Computed values

Q: What does r²SCAN+rVV10 give for Sr3Er2UAs6 (space group C2/m)?
A: The d_NN(U–As) is 2.78 Å, the d_NN(Er–As) is 2.89 Å and the d_NN(Sr–As) is 3.10 Å.

Task: estimate the r²SCAN result for ScRh2PtB (space group P4/mmm).
Answer: d_NN(Pt–B) 2.06 Å, d_NN(Rh–B) 2.06 Å and d_NN(Sc–Rh) 2.92 Å

Task: estimate the r²SCAN+U result for RbGdMnO3 (space group Cmcm).
Answer: d_NN(Mn–O) 1.95 Å, d_NN(Gd–O) 2.33 Å and d_NN(Rb–O) 3.00 Å

Task: estimate the r²SCAN result for CaGa3CmO7 (space group P2_1).
Answer: d_NN(Ga–O) 1.80 Å, nearest-neighbour distance d(Cm–O) 2.33 Å and d_NN(Ca–O) 2.35 Å

Q: What does r²SCAN+rVV10 give for potassium hexaiodotechnetate (K2TcI6) (space group P2_1/c)?
A: The d_NN(Tc–I) is 2.74 Å and the d_NN(K–I) is 3.49 Å.

Task: estimate the r²SCAN result for Ag2ZrAl (space group Fm-3m).
Answer: d_NN(Ag–Al) 2.86 Å and d_NN(Ag–Zr) 2.86 Å

Q: What does r²SCAN give for Ti3Pt7 (space group C2/m)?
A: The d_NN(Ti–Pt) is 2.67 Å and the distance between nearest platinum atoms is 2.74 Å.

Q: What does r²SCAN give for Sc6NiIr5 (space group Cmmm)?
A: The d_NN(Sc–Ir) is 2.75 Å and the d_NN(Sc–Ni) is 2.76 Å.

Q: What does r²SCAN+rVV10 give for C12H8B2Br2O2 (space group P2_1/c)?
A: The d_NN(H–O) is 0.97 Å, the d_NN(C–H) is 1.08 Å, the d_NN(B–O) is 1.36 Å, the distance between nearest carbon atoms is 1.39 Å and the d_NN(C–Br) is 1.93 Å.

Task: estimate the r²SCAN result for PdPtF6 (space group P2_1/c).
Answer: d_NN(Pt–F) 1.95 Å and d_NN(Pd–F) 2.16 Å

Q: What does r²SCAN+rVV10 give for TlAg3ZrSe4 (space group P-43m)?
A: The d_NN(Zr–Se) is 2.53 Å, the d_NN(Ag–Se) is 2.71 Å and the d_NN(Tl–Se) is 3.03 Å.

Task: estimate the r²SCAN result for Hf2GaAl5 (space group Pbam).
Answer: distance between nearest aluminum atoms 2.85 Å and d_NN(Hf–Ga) 2.85 Å

Task: estimate the r²SCAN result for K2SnP2O7 (space group P2_1/c).
Answer: d_NN(P–O) 1.49 Å, d_NN(Sn–O) 2.13 Å and d_NN(K–O) 2.62 Å

Q: What does r²SCAN give for Ag3Au2Ga (space group Pmm2)?
A: The d_NN(Ag–Ga) is 2.63 Å, the distance between nearest silver atoms is 2.70 Å and the distance between nearest gold atoms is 2.81 Å.

Task: estimate the r²SCAN result for SrZnIn6 (space group P4/mmm).
Answer: distance between nearest indium atoms 2.76 Å, d_NN(Zn–In) 2.89 Å and d_NN(Sr–In) 3.78 Å

Q: What does r²SCAN give for Mg2ZrRh4Ge (space group P4/mmm)?
A: The d_NN(Mg–Rh) is 2.64 Å, the d_NN(Rh–Ge) is 2.64 Å and the d_NN(Zr–Rh) is 2.75 Å.

Q: What does r²SCAN+rVV10 give for Cr2TaSe6 (space group C2/m)?
A: The d_NN(Cr–Se) is 2.49 Å and the d_NN(Ta–Se) is 2.55 Å.

Q: What does r²SCAN give for Ca2Ni3Pt (space group R-3m)?
A: The distance between nearest nickel atoms is 2.54 Å, the d_NN(Ni–Pt) is 2.60 Å and the d_NN(Ca–Pt) is 2.98 Å.

Task: estimate the r²SCAN result for VCr (space group Pm-3m).
Answer: d_NN(V–Cr) 2.55 Å

Q: What does r²SCAN give for MgRu2Ge2 (space group P4/mbm)?
A: The d_NN(Ru–Ge) is 2.53 Å and the d_NN(Mg–Ge) is 2.74 Å.

Q: What does r²SCAN+rVV10 give for YbTe2 (space group P4/nmm)?
A: The distance between nearest tellurium atoms is 3.07 Å and the d_NN(Yb–Te) is 3.15 Å.

Q: What does r²SCAN give for NiCo2Te4 (space group C2/m)?
A: The d_NN(Co–Te) is 2.54 Å and the d_NN(Ni–Te) is 2.66 Å.

Task: estimate the r²SCAN+rVV10 result for Ba3Ce2UAs6 (space group C2/m).
Answer: d_NN(U–As) 2.87 Å, d_NN(Ce–As) 2.99 Å and d_NN(Ba–As) 3.30 Å

Task: estimate the r²SCAN+rVV10 result for InSnSe3 (space group P-31m).
Answer: d_NN(Sn–Se) 2.55 Å and d_NN(In–Se) 2.81 Å

Task: estimate the r²SCAN result for Zr5Pt (space group Cm).
Answer: d_NN(Zr–Pt) 2.75 Å and distance between nearest zirconium atoms 3.11 Å

Task: estimate the r²SCAN+rVV10 result for NaTlPb2Se4 (space group P2/m).
Answer: d_NN(Tl–Se) 2.88 Å, d_NN(Na–Se) 2.89 Å and d_NN(Pb–Se) 3.00 Å

Q: What does r²SCAN+rVV10 give for KCaNpBr6 (space group P-31c)?
A: The d_NN(Ca–Br) is 2.88 Å, the d_NN(Np–Br) is 2.90 Å and the d_NN(K–Br) is 3.24 Å.

Task: estimate the r²SCAN+rVV10 result for Sr2Pd4InBi3 (space group P-4m2).
Answer: d_NN(Pd–Bi) 2.69 Å, d_NN(Pd–In) 2.74 Å and d_NN(Sr–Pd) 3.54 Å

Q: What does r²SCAN+U+rVV10 give for CdMn2Cl6 (space group P-31m)?
A: The d_NN(Mn–Cl) is 2.55 Å and the d_NN(Cd–Cl) is 2.63 Å.

Task: estimate the r²SCAN+rVV10 result for Ba6Bi2PSe (space group P2_1/c).
Answer: d_NN(Ba–P) 3.11 Å, d_NN(Ba–Se) 3.21 Å and d_NN(Ba–Bi) 3.55 Å

Q: What does r²SCAN+rVV10 give for Cs2MnPo2S6 (space group P6_3/mcm)?
A: The d_NN(Mn–S) is 2.62 Å, the d_NN(Po–S) is 2.74 Å and the d_NN(Cs–S) is 3.51 Å.

Task: estimate the r²SCAN result for Ti5Pt (space group Cmmm).
Answer: d_NN(Ti–Pt) 2.75 Å and distance between nearest titanium atoms 2.75 Å